Task: estimate the PBEsol with a finer k-mesh on r2SCAN+rVV10 geometries result for a shorted capacitor of wurtzite Al0.67Sc0.33N (0001) between Ti-ended TiN(111) electrodes (8 cation planes thick, ordered alloy with zigzag chains of the rarer cation, rock-salt TiN strained to fit the film, abrupt single-domain model, polarized from bottom to top, with one added N atom in the top electrode, one per 55 Å², neutral cell) (remark: not checked against measurements; the electrode is strained by up to 5.6%).
Answer: uncorrected E_form of the added N (reference N₂, 0 K) 5.12 eV